YMgAlGeO6 (C2) was studied in HSE06 hybrid DFT, where its calculated least direct gap equals 5.48 eV and its calculated band gap with spin-orbit coupling equals 5.41 eV.